First-principles data

formula; symmetry; functional; energy of formation [eV per atom]
Rb2TeBrCl5; Cm; r2SCAN meta-GGA; -1.46